In2GaN3 (P3m1)
functional: PET-OMAD-S (machine-learned potential)
volume: 14.1 Å³/atom

La6CoO12 (R-3)
functional: DFT (PBEsol)
frequency of the lowest Γ-point optical mode (negative values denote imaginary frequencies): 50.59 cm^-1

perovskite KZnF3 (Pm-3m), at 20 GPa
functional: DFT (PBEsol)
frequency of the lowest Γ-point optical mode (negative values denote imaginary frequencies): 147.1 cm^-1

φ-AgIn2 (I4/mcm), -4.5% biaxial strain in the (110) plane
functional: DFT (PBEsol)
density of states N(E) averaged over approximately EF ± 0.2 eV: 0.363 states/eV per atom
average in-plane stress (σxx + σyy)/2 (tensile > 0): -4.878 GPa